Calculated properties

Fe2V(PO4)3 (space group C2/c), at 300 K
functional: r²SCAN+U
cutoff frequency for 50% of the phonon heat transport: 91 1/cm
cutoff frequency for 90% of the phonon heat transport: 301 1/cm

tetragonal Hf5Si4 (space group #92), temp. 300 K
functional: r2SCAN meta-GGA
cutoff frequency for 50% of the phonon heat transport: 53 1/cm
cutoff frequency for 90% of the phonon heat transport: 78 1/cm

monoclinic Ge2TeSe (space group #6), temp. 300 K
functional: r²SCAN+rVV10
cutoff frequency for 50% of the phonon heat transport: 56 1/cm
cutoff frequency for 90% of the phonon heat transport: 126 1/cm

tetragonal CoF2 (space group #136), temp. 300 K
functional: r²SCAN+U
cutoff frequency for 50% of the phonon heat transport: 94 1/cm
cutoff frequency for 90% of the phonon heat transport: 207 1/cm

orthorhombic Co7O2(AsO6)(AsO4) (space group #74), temp. 600 K
functional: r²SCAN+U
cutoff frequency for 50% of the phonon heat transport: 63 1/cm
cutoff frequency for 90% of the phonon heat transport: 120 1/cm

monoclinic Ca2RuSbO6 (space group #14), temp. 300 K
functional: r2SCAN meta-GGA
cutoff frequency for 50% of the phonon heat transport: 81 1/cm
cutoff frequency for 90% of the phonon heat transport: 206 1/cm

orthorhombic SrMg2MoN4 (space group #31), temp. 600 K
functional: r2SCAN meta-GGA
cutoff frequency for 50% of the phonon heat transport: 56 1/cm
cutoff frequency for 90% of the phonon heat transport: 213 1/cm

BaTeO4 (space group P21/c), at 600 K
functional: r2SCAN meta-GGA
cutoff frequency for 50% of the phonon heat transport: 48 1/cm
cutoff frequency for 90% of the phonon heat transport: 353 1/cm